CSZr₂ MAX phase, r2SCAN structure / PBEsol + Boltzmann transport with a constant mean free path (remark: the same calculation in r2SCAN missed its lab check; so anisotropic that a polycrystal's value can lie far from the mean) / ordinary R_H at 295 K (H ∥ a, low-field limit, negative if electron-like) -23.6 ×10⁻¹⁰ m³/C / ordinary Hall resistivity per unit field ρ_H/B at 295 K for weak B along c (negative for electron-like conduction) -9.59 ×10⁻¹⁰ m³/C / orientationally averaged weak-field ordinary Hall coefficient at 295 K -18.9 ×10⁻¹⁰ m³/C
InGaZnO₄ in a low-density amorphous state at 5.53 g/cm³, O atom (bonded to 2 In and 1 Ga at 1.83 to 2.18 Å), defect-free, quenched sample 7 / r2SCAN (remark: such values missed their lab check; a learned potential made the glass) / oxygen-17 quadrupolar coupling C_Q 4.44 MHz / EFG asymmetry parameter η 0.59
atomic Cl on bare alpha-Al₂O₃(11̄02), coverage 0.82 per nm² / r²SCAN+rVV10 (remark: not checked against measurements) / adsorption energy (negative if bound) -1.53 eV / ΔE_ads relative to ½ Cl₂(g) -0.23 eV
amorphous MoO₃, OH coverage 4.1 nm⁻² (native MoOx model), HfCl4 adsorbed on a full inhibitor layer of butylphosphonic acid (bound by BuPO3H2 + OH* → PC4H10O3* + H2O; 3.4 per nm²), 1.46 nm² cell, gas at 10 Pa / transition-state theory on ωB97M-V//r²SCAN+rVV10 (remark: not checked against measurements; a structure isn't fully relaxed; one patch of a glass that a learned potential made; with estimated vibrations) / log₁₀ of the equilibrium fractional surface coverage of the undissociated molecule at 250 °C, reactions excluded 0.0
m-phase ZrO₂ (P21/c) with a cerium content of 12.5% of all cations, clamped to the polar phase's (111) plane at +2% biaxial strain, in its own lowest orientation, one quasi-random Zr28Ce4O64 cell / r2SCAN (remark: not checked against measurements) / calculated band-gap energy (counting any defect levels) 2.5 eV
Si, point defect Pt_{Si}, charge +1, spin 1/2, about C3v symmetry, nucleus: Si with 3 Si at 2.35 to 2.38 Å and 1 Pt at 2.36 Å, 3.93 Å from the atom with the most spin, mean of 3 alike / DD-PBE0 on HSE06 geometries / local spin population from Voronoi analysis 0.046 electrons
pristine (100) surface of TiN, reaction MoO2Cl2 → MoO2Cl* + Cl* at a full inhibitor layer of pivalic acid (bound by tBuCOOH → C5H9O2* + ½ H2; 3.9 per nm²), 1.78 nm² cell / r²SCAN+rVV10 (remark: not checked against measurements; its electronic state is in doubt; the adsorbed precursor is ionized, so this holds only at about one per cell; the reference layer relaxed to a lower form) / surface reaction barrier starting from the adsorbed state 1.78 eV
RuO4 adsorbed on bare C54-TiSi2(001), coverage 0.64 per nm², intact / rev-vdW-DF2 (remark: not checked against measurements; partly dissociated, with a bond stretched by over 18%; the thin slab distorts; the surface is metastable, as it has a lower form; at best metastable, as a reacted form is lower in r2SCAN+rVV10; a bond of the surface opens) / adsorption energy (negative if bound) -9.59 eV
gaseous tris(acetylacetonato)indium (In(acac)3), C atom (bonded to 3 H and C; one of 6 alike), isolated molecule / RPBE ΔSCF on r²SCAN+rVV10 geometries (remark: its lab check passed, but lacked some of these elements) / C 1s core ionization energy (vacuum-level reference, calibrated using one measured peak) 290.37 eV / XPS chemical shift of C 1s vs. C bonded to 4 H in CH₄(g) -0.47 eV
surface-bound SiCl on silicon-terminated TaSi₂(101̄2) / rev-vdW-DF2 (remark: this method missed its lab check) / formation energy relative to SiH₄(g), HCl(g) and H₂(g) -1.59 eV
cubic BAs (F-43m), Se on As's site / HSE06 (remark: a further charge may be stable; this method missed its lab check) / max. stable charge state q 1 e / minimum stable charge state 0.00 e
rearranged form of bare monoclinic HfO2(001), recoil ejection of O from the surface, kick along the outward normal to the O atom, which has 2 O-Hf bonds to the surface and is outermost, 1.06 nm² cell at 0 K, one trajectory after a recoil of 10.43 eV / r²SCAN molecular dynamics / vertical rise Δz of O at 68.89 fs 3.57 angstrom